Calculated properties

Formula & Symmetry & Case & Theory & Remark & Result \\
\hline
the reactant complex of the gas-phase protolysis WO(NH2)2Cl2 + NH3 → WO(NH2)3Cl + HCl & - & singlet & ωB97M-V//ωB97X-D3(BJ) & not checked against measurements & enthalpy relative to the separated reactants at 298 K -72.3 kJ mol⁻¹ \\
Co_Ni substitution at the Σ3 (111)[1-10] STGB in CsCl-type NiAl & - & solute coverage 7.04 atoms/nm² & LDA & the functionals differ on the solute's moment & μ(Co solute) 0.00 μ_B \\
Ru & P63/mmc & Ar trapped at a vacancy, Ar next to 12 Ru, including the vacancy's formation, Ar taken from Ar gas & RPBE on rescaled r²SCAN geometries & not checked against measurements & dissolution energy neglecting zero-point vibrations 8.92 eV; ΔE_sol (with r2SCAN ZPE correction) 8.95 eV \\
AlH2(acac)* → AlH2* + acac* on Co(0001) & - & acac: acetylacetonate & harmonic transition-state theory on r²SCAN+rVV10//rev-vdW-DF2 & the same calculation in rev-vdW-DF2 missed its lab check on barriers; the path may rise further; only an estimate, as no saddle converged; a reactant or product has no intact minimum & base-10 logarithm of the forward reaction rate constant in s⁻¹ at 200 °C 4.5; base-10 logarithm of the forward reaction rate constant in s⁻¹ at 300 °C 5.8; base-10 logarithm of the forward reaction rate constant in s⁻¹ at 400 °C 6.7; log10 of the probability of reaction per surface impingement from the gas at 300 °C 0.0 \\
cleavage of the Si–O bond by aqueous H2F3⁻ in the Si(OSiH3)3-OSiH3 cluster model of SiO2 & - & plus 3 explicit H2O, etchant conc. 1 M, proceeding associatively & ωB97M-V/SMD//B3LYP-D4 & this method missed its lab check & ΔG of the reactant complex vs. separated reactants (25 °C) 34.2 kJ mol⁻¹; G(TS1) − G(separated reactants) for Si–F formation at 25 °C 49.6 kJ mol⁻¹; G_rel of the 1st intermediate (adduct, T = 25 °C, referenced to separated reactants) 36.3 kJ mol⁻¹; TS2 free energy referenced to the free reactants (H-transfer step, T = 25 °C) 49.4 kJ mol⁻¹; G(INT2, adduct) − G(separated reactants) at 25 °C 45.3 kJ mol⁻¹; Gibbs free energy change from the isolated reactants to transition state 3 (silicon–oxygen bond scission) at 25 °C 51.3 kJ mol⁻¹ \\
hydrogenated amorphous silicon carbide (SiC:H) with 42% H (modelled as Si40C44H60) & - & reaction Si-C + HCl → Si-Cl + H-C of one molecule with one Si-C bond, at the bond with the lowest transition state found & rev-vdW-DF2 on r²SCAN+rVV10 geometries & barely checked against measurements; the glass is a bond-switching model; probably about 0.2 eV too low, to judge by coupled cluster on molecules; the molecule may have easier ways to react & reaction barrier measured from the molecule's most stable state beside the bond 0.63 eV \\
tetragonal SrTiO3 & I4/mcm & Re on Ti's site, charge 0, spin 3/2, about C4h symmetry, nucleus: O with 2 Ti at 1.93 to 1.98 Å and 3 Sr at 2.75 to 2.76 Å, 4.38 Å from the atom with the most spin, mean of 24 alike & r²SCAN on HSE06 geometries & some of the distortion may be the host's own & ¹⁷O NQCC -0.89 MHz; ∫(ρ↑ − ρ↓) dV over the atom's Voronoi cell 0.003 electrons \\
Mo(C6H6)2/Si2Cl6/H2 thermal ALD of Mo5Si3 (dosed in that order) on Si-terminated Mo5Si3(110) & - & doses: 10 Pa for 2 s then 100 Pa for 10 s then 100 Pa for 10 s, with 5 s purges & a mean-field microkinetic model on RPBE//rev-vdW-DF2 (worse than guessing on published processes) & this model missed its lab check; the model has no sink for the precursor's carbon, so any that stays limits growth; no growth of Mo5Si3; that may be false, as this functional puts deposition too far uphill & net growth per cycle (GPC) of Mo at 400 °C 0.00 atoms/nm²; net growth per cycle (GPC) of Si at 400 °C 0.00 atoms/nm² \\
O-vacancy defect near the interface of an amorphous Al2O3 film on amorphous SiO2 & - & 0.9 Å into the amorphous SiO2 from interface 1, total charge 0, reaction: Si-Si + H2O → Si-OH + H-Si & RPBE & one path at one site in one model; an end point may not be fully relaxed; more than one step, with one saddle converged; the path dips below its end; the products have a lower arrangement; not checked against measurements & reverse barrier 0.98 eV \\
KNbO3 with the perovskite structure & - & (110) film, ε_biax = +2%, Cm, pseudocubic axes ordered a ≤ b, single domain, T = 0 K, constant strain & r²SCAN+rVV10 with PBEsol's Born charges and ε∞ & this method missed its lab check; functionals give different space groups; the cell is polar, so this may be a frozen ferroelectric's response; one mode may be slightly unstable & out-of-plane dielectric constant between fields of ±1 MV/cm 42.4; field-induced polarization perpendicular to the film at 1 MV/cm, for the stiffer field polarity 3.65 μC cm⁻²; energy-storage density W at 1 MV/cm normal to the film in the stiffer sense 1.84 J/cm³ \\
C substituting for O, with H added, near the a-HfO2/a-InGa3Zn2O8 interface & - & at a depth of 6.8 Å in amorphous InGa3Zn2O8 from interface 2 & r2SCAN & one site in one model; includes a wider rearrangement of the stack; an unsure charge correction; not checked against measurements & detachment energy of hydrogen as a free atom, with the charge state staying at +3 3.96 eV \\
BH3* dissociation to BH2* + H* on Cl/Rh(211) with 5.6 Cl atoms/nm² & - & surface cell area 1.07 nm² & harmonic transition-state theory on RPBE//rev-vdW-DF2 & - & base-10 logarithm of the forward reaction rate constant in s⁻¹ at 200 °C 13.0; base-10 logarithm of the forward reaction rate constant in s⁻¹ at 300 °C 13.1; base-10 logarithm of the forward reaction rate constant in s⁻¹ at 400 °C 13.1; log10 of the reverse rate coefficient in s⁻¹ per surface site at 300 °C, for unit coverages of the reacting species 8.1 \\
β-SiC & - & Mn_{Si}, 3C polytype, charge -1, spin 2, about Cs symmetry, nucleus: Si with 4 C at 1.82 to 1.89 Å, 3.11 Å from the atom with the most spin, mean of 2 alike & HSE06 & the isotropic part lacks core polarization & ²⁹Si a_iso -6.20 MHz; anisotropic ²⁹Si hyperfine constant b (A∥ = a + 2b) -0.47 MHz \\
zircon (ZrSiO4) & - & V_{Zr}, total magnetic moment 1 μB for q = -3 and 0 μB for q = -4 & HISS + one-dimensional multiphonon theory with HSE06 coupling & one charge is never the lowest (negative U); the carrier changes its orbital on the way; from an extrapolated curve; near or past the s-wave limit, so it only shows fast capture; such values missed their lab check badly, and real capture can be far faster & direct multiphonon-emission cross section for valence-band hole capture at 300 K, q = -4 1.2e-13 cm² \\
β-phase ZrF4(-111) & - & reaction ZrH* + F* + SiH4(g) → ZrH2* + SiH3F(g) at a top Zr atom (originally bonded to 6 F), 1.80 nm² surface cell & HSE06-D3(BJ)//r²SCAN+rVV10 & not checked against measurements & ligand uptake energy (negative = exothermic) 0.73 eV \\
hydroxylated monoclinic HfO2(001), with 7.6 bridging OH per nm², after adsorbing 0.9 HCl per nm² & - & 1.05 nm² cell & RPBE//r²SCAN+rVV10 & - & shift of the vacuum level from the unmodified surface, relative to the potential deep in the slab 0.01 eV \\
the gas-phase protolysis MoO2I2 + HN(CH3)2 → MoO2(N(CH3)2)I + HI & - & - & ωB97X-D3(BJ) & - & entropy of the singlet transition state relative to the separated reactants at 298 K and 1 bar -161.4 J/(mol K); zero-point energy correction to the activation enthalpy from separated reactants (singlet pathway) -11.1 kJ mol⁻¹ \\
hydroxylated low-cristobalite SiO2(101) with 4.9 non-geminal silanols per nm² & - & etch step (*O)3SiF + HF(g) + H2O(g) → (*O)2SiF2 + *OH + H2O(g) (HF breaking the Si-O back bond, with H2O as the proton's relay; biaxially strained by +4%), 1.76 nm² surface cell & r²SCAN+rVV10 & this method missed its lab check on barriers & activation energy from the adsorbed state 0.95 eV; energy of the TS referenced to the separated reactants -0.48 eV; transition-state energy relative to the adsorbed products 0.61 eV; highest overall barrier between any state and a later state, with the desorption step counted 1.02 eV \\
GaN & - & N_{i}-N_{i} complex, charge +1, C1 symmetry, local vibrational mode: the 7th highest of 7, in a phonon gap & r2SCAN & its lab check passed, but had no case like this & harmonic frequency 357 1/cm; harmonic wavenumber ν̃ with both of the defect's nitrogen-14 atoms replaced by nitrogen-15 353 1/cm \\
corundum (Al2O3) & - & Zn_{Al}-H_{i} complex, lowest-energy configuration for each charge state & HSE06 & the supercell may bias an open shell's anisotropy; not checked against measurements & change in defect formation energy at -1.5% volumetric strain under hydrostatic deformation, charge state +1, Fermi level at the VBM 212 meV; change in defect formation energy at +1.5% volumetric strain under hydrostatic deformation, charge state +1, Fermi level at the VBM -211 meV; strain-induced shift in formation energy under -2% in-plane biaxial strain on (001), q = +1, E_F = E_VBM 531 meV; strain-induced shift in formation energy under +2% in-plane biaxial strain on (001), q = +1, E_F = E_VBM -346 meV; change in defect formation energy at -1% strain under uniaxial stress along [100] for charge state +1, most favorable orientation, Fermi level at the VBM 74 meV; change in defect formation energy at +1% strain under uniaxial stress along [100] for charge state +1, most favorable orientation, Fermi level at the VBM -100 meV \\
amorphous In-Ga-O with In:Ga = 3:1 & - & In atom (bonded to 5 O; 2.54 Å from the defect) at interstitial H (charge +1; as a hydroxyl; nearest metals In at 2.5 Å, In at 2.7 Å, In at 2.9 Å, In at 3.2 Å and In at 3.3 Å) & r2SCAN & such values missed their lab check, which had only other elements; a learned potential made the glass; the sign means little, as η is near 1 & ¹¹⁵In quadrupole coupling C_Q (eQV_zz/h) 265 MHz; η_Q 0.92 \\
molecular N2 interstitial defect in amorphous GaZnO (Ga/Zn = 2/1) & - & averaged over void-adjacent sites & HSE06 (relaxed in HSE06) & a learned potential made the glass; not checked against measurements; a lower hop is often missed; one hop doesn't show how mobile it is & minimum E_a for one intersite jump of N2 (q = 0) 1.41 eV \\
amorphous In-Ga-Zn oxide (In:Ga:Zn = 1:1:2) & - & O atom (bonded to 2 Ga and 1 Zn; 2.53 Å from the defect) at an O vacancy holding one H (charge -1; as H on metal; the missing O was bonded to 1 In, 1 Ga and 2 Zn; nearest metals In at 1.6 Å, Ga at 1.6 Å, Zn at 2.5 Å, Ga at 2.9 Å and Zn at 2.9 Å) & r2SCAN & not checked against measurements; a learned potential made the glass; metals trap two of the electrons, and in HSE06 such forms are almost never as stable as charge +1; without the cell's charged background, about 0.2 eV higher per unit of positive charge; with the core hole its sign may differ & O 1s binding energy shift without final-state effects, relative to the O average in the defect-free film -0.18 eV; O 1s binding energy shift without final-state effects, relative to the same atom in the absence of the defect -0.39 eV \\
gaseous ZrEtCl3 & - & name: trichloro(ethyl)zirconium & G0W0@ωB97X-D3(BJ)//ωB97X-D3(BJ) & not checked against measurements & vertical ionization energy from occupied level 1 (counted from the HOMO, degenerate levels as one) 10.0 eV; vertical ionization energy from occupied level 2 (counted from the HOMO, degenerate levels as one) 11.9 eV; vertical ionization energy from occupied level 3 (counted from the HOMO, degenerate levels as one) 12.1 eV; vertical ionization energy from occupied level 4 (counted from the HOMO, degenerate levels as one) 12.5 eV; vertical ionization energy from occupied level 5 (counted from the HOMO, degenerate levels as one) 13.0 eV; vertical ionization energy from occupied level 6 (counted from the HOMO, degenerate levels as one) 13.3 eV \\